Q: What does rVV10 give for trigonal VMoCl6 in P-31m (-1% (10-10) biaxial strain)?
A: The lattice constant c is 5.782 Å, the density is 3.213 g/cm³, the mean distance to the nearest neighbour is 2.405 Å, the shortest distance from V to its first shell of neighbours is 2.398 Å, the longest distance from V to its first shell of neighbours is 2.402 Å and the strain normal to the (10-10) plane is 0.534 %.